First-principles data

compound & case & method & remark & ¹¹⁵In NMR quadrupolar coupling parameter C_Q [MHz] & EFG tensor asymmetry \\
\hline
amorphous InGaZnO4 of low density (5.24 g/cm³) & In atom (bonded to 5 O at 2.05 to 2.64 Å), defect-free, quenched sample 4 & r2SCAN meta-GGA & such values missed their lab check, which had only other elements; a learned potential made the glass; the sign means little, as η is near 1 & -215 & 0.95 \\